DFT results

[GGA-PBEsol] Sc2Ru3Sn in Cmmm: lowest zone-center optical phonon frequency (negative if imaginary) = 108.8 cm-1, dimensionless electron–phonon coupling λel-ph = 0.255, electron mean free path at 300 K = 10.28 nm
[r²SCAN] CuAl3P2Se2 in P-4m2: electron effective mass = 0.41 mₑ
[HSE] Pb7SSe5Te in R3m: calculated band gap Eg = 0.71 eV
[r²SCAN] InAl2GaP4 in Pmm2: average volume per atom = 21.6 Å^3/atom